DFT results

compound  space group  case  method  remark  result
SrCaPt2Mg  Imm2  -  PBEsol  -  atomic volume 22.8 Å³/atom
FeRu3Pt8  C2/m  -  SevenNet-l3i5 (machine-learned potential)  not the ground state  Voigt–Reuss–Hill shear modulus 59.27 GPa; VRH Young's modulus 164.9 GPa; maximum zone-centre phonon frequency ω_max of the modelled cell 214.5 cm-1; νH 0.391; isotropic aggregate VP 4.320 km s⁻¹; polycrystalline transverse sound velocity 1.825 km s⁻¹
Ca2Ru  Fm-3m  -  PBEsol  -  second-order elastic constant C44 10.25 GPa; νH 0.318; isotropic aggregate VP 4.109 km s⁻¹; polycrystalline transverse sound velocity 2.124 km s⁻¹; Debye temperature ΘD from the average sound velocity 239.4 K
Mg3Sc4Rh  P4/mmm  -  PBEsol+DMFT  -  maximum long-time d-shell magnetic moment in the paramagnetic phase 0.067 μB; max. d-shell μ_inst 1.194 μB; quasiparticle mass renormalization 1.012
Zn2SiO4  I-42d  under an applied pressure of 3 GPa  r2SCAN  -  relative change in volume ΔV/V0 -1.926 %
Ca2PdCuP2  P-6m2  -  MS1  -  electronic DOS in a window of about ±0.2 eV centered on the Fermi energy 0.181 states/eV per atom
Zn2Al  I4/mmm  -  SevenNet-0 (machine-learned potential)  doubtful: it relaxed to a cell whose proportions differ from the given one's by over 8%  formation energy 0.03 eV per atom
In4GaAsSb4  Imm2  biaxial ε∥ = -1.2%, (001) plane  PET-OMat-S (machine-learned potential)  -  strain energy 1.742 meV atom⁻¹; direction-averaged in-plane stress σip (positive for tension) -0.696 GPa
MgAu2Al  Cm  -  r2SCAN  -  formation energy -0.46 eV per atom
Sn2GeSe3  P3m1  biaxial ε∥ = +0.8%, (11-20) plane  r2SCAN  -  atomic volume 26.8 Å³/atom
WPtAg  P4/nmm  -  r2SCAN  -  frequency of the lowest Γ-point optical mode (negative values denote imaginary frequencies) 39.91 cm-1
MoSeTe  R3m  -  HSE06  -  theoretical energy band gap 1.08 eV
In2SnSe4  C2/m  -  PBEsol  -  Voigt–Reuss–Hill shear modulus 19.49 GPa; VRH Young's modulus 50.73 GPa; νH 0.302; isotropic aggregate VP 3.409 km s⁻¹; polycrystalline transverse sound velocity 1.817 km s⁻¹; Debye temperature ΘD from the average sound velocity 202.2 K
TaPt2  Cmcm  -  PBEsol  -  intrinsic resistivity at 300 K 22.5 micro-ohm cm
In8SnPb  C2/m  -  r2SCAN+SOC  doubtful: it includes the strain energy of another functional's geometry  energy relative to the composition-weighted average of In4Sn and In4Pb in their C2/m forms 2.323 meV atom⁻¹
Sn5SeTe4  C2/m  -  HSE06  -  atomic volume 31.1 Å³/atom
SnGe3S2Se6  Pm  -  LDA  -  atomic volume 21.5 Å³/atom
Bi2STeF2  P3m1  -  rVV10  -  atomic volume 24.8 Å³/atom
AlB2-type ScZn2  -  -  BEEF-vdW  -  formation energy -0.35 eV per atom
CaNbNO2  I4cm  constrained to the SrNbNO2 lattice  HSE06  -  maximum zone-centre phonon frequency ω_max of the modelled cell 951.5 cm-1
Sc3Y2Al2N7  R-3m  -  M08-SO  -  theoretical minimum direct energy gap 4.803 eV
Sc2HfZrTi4Sb4  Amm2  -  r2SCAN  -  D_calc 6.978 g/cm3; mean NN distance 2.861 Å; unit-cell parameter a 5.647 Å; unit cell dimension b 5.647 Å; lattice parameter c 15.49 Å; mean nearest-neighbour (NN) distance of hafnium for a coordination number of 5 2.917 Å
MgSiAs2  Pna21  -  r2SCAN  -  formation energy -0.42 eV per atom
W5Pt  Cmmm  -  HISS  -  electronic DOS in a window of about ±0.2 eV centered on the Fermi energy 0.498 states/eV per atom